Computed values

Formula	Space group	Functional	net spin moment [μ_B/atom]
NaNiP3O9	No. 146	r2SCAN+U	0.14
Ti3NiRu2	No. 123	r2SCAN	0.00
Ba4Mn2PtO10	No. 64	r2SCAN+U	0.00
Ti5Mn	No. 123	r2SCAN	0.00